Simulation summary

PBEsol on HSE06 geometries gives the S-vacancy pair (S(N)–Va(N)) in w-AlN (charge +1, spin 1/2, about C1 symmetry, nucleus: N with 4 Al at 1.87 to 1.89 Å, 3.27 Å from the atom with the most spin, mean of 2 alike) an isotropic hyperfine parameter A_iso of ¹⁴N of 14.1 MHz, a ¹⁴N anisotropic hyperfine constant b (A∥ = a + 2b) of 2.04 MHz, a quadrupolar coupling constant C_Q for nitrogen-14 of -0.17 MHz and a Voronoi spin population of the atom of 0.045 electrons.
DD-PBE0 on HSE06 geometries gives As on N's site next to Ca on Ga's site in wurtzite GaN in P63mc (charge +2, spin 1/2, about C1 symmetry, nucleus: N with 3 Ga at 1.89 to 1.94 Å and 1 Ca at 2.17 Å, 3.13 Å from the atom with the most spin) an isotropic hyperfine parameter A_iso of ¹⁴N of 8.28 MHz, a ¹⁴N anisotropic hyperfine constant b (A∥ = a + 2b) of 4.34 MHz, a quadrupolar coupling constant C_Q for nitrogen-14 of -2.38 MHz and a Voronoi spin population of the atom of 0.084 electrons.